Mg₂AgAuS₄ (space group Cmmm) was studied in r2SCAN (remark: doubtful: the gap is so narrow that the bands may be inverted), where its average electron effective mass equals 0.40 m₀. Within mBEEF, MnCo₂Al (space group P4/mmm) (remark: doubtful: it includes the strain energy of another functional's geometry) is found to have a relative energy E_rel (reference: Fm-3m ordering) of 28.27 meV/atom. Within SevenNet-l3i5 (machine-learned potential), La5As4Sb (space group R-3m) is found to have a K_0 of 62 GPa. Pd2Pt6In (space group Imm2) (+2.25% biaxial strain in the (100) plane) was studied in OFR2, where its theoretical bandgap energy equals 0.00 eV. MnPd₈ (space group I4/mmm) (spins antiparallel between neighbouring (110) planes) was studied in PBEsol, where its mass density equals 11.59 g/cc and its mean nearest-neighbor separation equals 2.707 Å. As measured, unstrained V3Sn (A15, Pm-3n) has a band gap of 0 eV (a metal, no gap). A15 V₃Sn (space group Pm-3n) (-1.5% biaxial strain parallel to (111)) was studied in PBEsol, where its theoretical bandgap energy equals 0.00 eV. Hf₃Ge₂ (space group P4/mbm) (-3.6% biaxial strain in (001), no Poisson relaxation) was studied in rSCAN, where its near-Fermi-level density of states (DOS, window half-width ≈ 0.2 eV) equals 0.582 states/eV per atom. Within r2SCAN, Ca₂Y₃ScO₈ (space group Cm) is found to have a mass density of 4.544 g/cc, a mean nearest-neighbor separation of 2.205 Å, a lattice parameter a of 10.82 Å, a b of 3.258 Å, a c lattice constant of 10.78 Å and a β (conventional cell) of 90.75 degrees.